Calculated properties

elementary step *RhCl(PF3)2 + *Al(CH3)2 → *Al(CH3)2Cl + *Rh(PF3)2 on the Rh(100) surface by rev-vdW-DF2 → breaking Rh-Cl bond distance at the TS 3.45 angstrom, r(Cl···Al) of the newly forming bond in the transition structure 2.68 angstrom, imaginary frequency of the transition state (magnitude, rigid slab) 97 cm⁻¹, net charge on the adsorbate at the saddle point (Bader partitioning) 0.41 e, ZPVE correction to the forward barrier height 0.00 eV